BaZnTe2O7 (Ama2), (010) surface, ending in Ba over 2 O, from the bulk band edges by HSE06 -> electron affinity χ 2.32 eV
ordered InAs<sub>0.25</sub>P<sub>0.75</sub> (Amm2), (010) slab, In<sub>2</sub>P<sub>2</sub> termination above In<sub>2</sub>AsP, from the bulk band edges by HSE06 -> electron affinity χ 4.34 eV